Calculated properties

| Crystal | Symmetry | Method | Formation energy [eV per atom] |
|---|---|---|---|
| Na₃Ni₂O₆ | C2/m | DFT-r2SCAN | -1.13 |
| Ba₄CoFeN₄ | P4/mmm | DFT-r2SCAN | -0.55 |